First-principles data

reaction Ru(C6H6)(chd)* → Ru(cyclo[CCHCHCHCHCH])(chd)* + H* on Ru(0001) precovered with 5.0 O per nm², 1.59 nm² cell, chd: 1,3-cyclohexadiene by rev-vdW-DF2 (remark: this method missed its lab check on clean surfaces' barriers; any barrier to entering the layer is left out) => apparent activation barrier, referenced to the gas-phase reactant -1.07 eV
the reaction CH3CH2OH* → CH2CH2OH* + H* on Mo(110) precovered with 5.3 Br per nm², 1.12 nm² cell by rev-vdW-DF2 (remark: this method missed its lab check on clean surfaces' barriers; any barrier to entering the layer is left out) => apparent activation barrier, referenced to the gas-phase reactant 0.22 eV